- MnNi7 in Fm-3m, (110) surface: r²SCAN surface energy 2.4 J m-2